Calculated properties

Task: estimate the MACE-MPA-0 (machine-learned potential) result for CsO (space group F-43m) (at 1 GPa).
Answer: enthalpy relative to the Immm structure 535.5 meV/atom